At the r²SCAN+rVV10 level, FrTbCdSe3 (Cmcm) shows a DOS effective mass md* of the conduction band of 0.26 m_e, a conduction-band effective DOS at 300 K of 3.4e+18 cm^-3, an energy distance from the lowest conduction band to the next of 0.24 eV, a mh* of 0.82 m_e, a hole density-of-states effective mass of 1.3 m_e and a Nv at 300 K of 3.6e+19 cm^-3.
At the r2SCAN meta-GGA level, Ag2TiSnS4 (Pmn21) shows a DOS effective mass md* of the conduction band of 3.4 m_e, a conduction-band effective DOS at 300 K of 1.5e+20 cm^-3, an energy distance from the lowest conduction band to the next of 0.00 eV, a mh* of 1.4 m_e, a hole density-of-states effective mass of 3.9 m_e and a Nv at 300 K of 1.9e+20 cm^-3.
At the r2SCAN meta-GGA level, CaCuScTeSe2 (Cmcm) shows a DOS effective mass md* of the conduction band of 1.3 m_e, a conduction-band effective DOS at 300 K of 3.7e+19 cm^-3, an energy distance from the lowest conduction band to the next of 0.07 eV, a mh* of 0.46 m_e, a hole density-of-states effective mass of 1.5 m_e and a Nv at 300 K of 4.8e+19 cm^-3.
At the r²SCAN+rVV10 level, Rb2Na2BaBi2 (R-3m) shows a DOS effective mass md* of the conduction band of 0.10 m_e, a conduction-band effective DOS at 300 K of 8e+17 cm^-3, an energy distance from the lowest conduction band to the next of 1.51 eV, a mh* of 0.94 m_e, a hole density-of-states effective mass of 1.8 m_e and a Nv at 300 K of 6.3e+19 cm^-3.
According to r²SCAN+U, NaNi2NpO6 (R3) has a DOS effective mass md* of the conduction band of 31 m_e, a conduction-band effective DOS at 300 K of 4.3e+21 cm^-3, an energy separation to the next conduction band of the same spin of 0.01 eV, a mh* of 13 m_e, a hole density-of-states effective mass of 16 m_e and a Nv at 300 K of 1.7e+21 cm^-3.
According to r²SCAN+U, PbTiF5 (C2/c) has a DOS effective mass md* of the conduction band of 22 m_e, a conduction-band effective DOS at 300 K of 2.6e+21 cm^-3, an energy separation to the next conduction band of the same spin of 0.04 eV, a mh* of 12 m_e, a hole density-of-states effective mass of 15 m_e and a Nv at 300 K of 1.4e+21 cm^-3.
At the r²SCAN+U level, Mg3CoO4 (Cmmm) shows a DOS effective mass md* of the conduction band of 14 m_e, a conduction-band effective DOS at 300 K of 1.3e+21 cm^-3, an energy separation to the next conduction band of the same spin of 0.94 eV, a mh* of 5.2 m_e, a hole density-of-states effective mass of 11 m_e and a Nv at 300 K of 8.6e+20 cm^-3.
According to r²SCAN+U, SrFePuO6 (P-31c) has a DOS effective mass md* of the conduction band of 9.8 m_e, a conduction-band effective DOS at 300 K of 7.7e+20 cm^-3, an energy separation to the next conduction band of the same spin of 0.00 eV, an opposite-spin CB edge relative to the overall CB minimum of 0.16 eV, a mh* of 7.0 m_e and a hole density-of-states effective mass of 7.5 m_e.
At the r²SCAN+U level, Ca2CoSbO6 (P21/m) shows a DOS effective mass md* of the conduction band of 20 m_e, a conduction-band effective DOS at 300 K of 2.2e+21 cm^-3, an energy separation to the next conduction band of the same spin of 0.00 eV, a mh* of 2.3 m_e, a hole density-of-states effective mass of 7.5 m_e and a Nv at 300 K of 5.2e+20 cm^-3.
At the r²SCAN+rVV10 level, C10H8F3NO (P-1) shows a DOS effective mass md* of the conduction band of 3.2 m_e, a conduction-band effective DOS at 300 K of 1.4e+20 cm^-3, an energy distance from the lowest conduction band to the next of 0.38 eV, a mh* of 11 m_e, a hole density-of-states effective mass of 7.9 m_e and a Nv at 300 K of 5.6e+20 cm^-3.
According to r²SCAN+rVV10, C2H4O6P2Sn2 (P21/c) has a DOS effective mass md* of the conduction band of 2.3 m_e, a conduction-band effective DOS at 300 K of 9e+19 cm^-3, an energy distance from the lowest conduction band to the next of 0.00 eV, a mh* of 2.2 m_e, a hole density-of-states effective mass of 5.1 m_e and a Nv at 300 K of 2.9e+20 cm^-3.
At the r2SCAN meta-GGA level, LaHfNbO6 (P-31c) shows a DOS effective mass md* of the conduction band of 13 m_e, a conduction-band effective DOS at 300 K of 1.2e+21 cm^-3, an energy distance from the lowest conduction band to the next of 0.00 eV, a mh* of 2.2 m_e, a hole density-of-states effective mass of 4.9 m_e and a Nv at 300 K of 2.7e+20 cm^-3.
According to r2SCAN meta-GGA, strontium pyrotantalate (Sr2Ta2O7) (Cmc21) has a DOS effective mass md* of the conduction band of 1.1 m_e, a conduction-band effective DOS at 300 K of 2.7e+19 cm^-3, an energy distance from the lowest conduction band to the next of 0.22 eV, a mh* of 2.9 m_e, a hole density-of-states effective mass of 6.0 m_e and a Nv at 300 K of 3.7e+20 cm^-3.
According to r2SCAN meta-GGA, Sr2ZnTe2F2 (P-4m2) has a DOS effective mass md* of the conduction band of 0.29 m_e, a conduction-band effective DOS at 300 K of 3.9e+18 cm^-3, an energy distance from the lowest conduction band to the next of 0.39 eV, a mh* of 0.87 m_e, a hole density-of-states effective mass of 11 m_e and a Nv at 300 K of 8.6e+20 cm^-3.
According to r2SCAN meta-GGA, CeGdO2S (P3m1) has a DOS effective mass md* of the conduction band of 4.4 m_e, a conduction-band effective DOS at 300 K of 2.3e+20 cm^-3, an energy separation to the next conduction band of the same spin of 0.34 eV, an opposite-spin CB edge relative to the overall CB minimum of 0.21 eV, a mh* of 29 m_e and a hole density-of-states effective mass of 15 m_e.
At the r2SCAN meta-GGA level, LiAc(CN2)2 (P21/m) shows a DOS effective mass md* of the conduction band of 1.3 m_e, a conduction-band effective DOS at 300 K of 3.9e+19 cm^-3, an energy distance from the lowest conduction band to the next of 0.26 eV, a mh* of 2.2 m_e, a hole density-of-states effective mass of 2.1 m_e and a Nv at 300 K of 7.8e+19 cm^-3.